Calculated properties

1. gaseous VBr3⁺, doublet, cation of: vanadium tribromide: ωB97X-D3(BJ) r(V-Br) (center to ligand) 2.193 angstrom, bond angle ∠(Br–V–Br) 119 °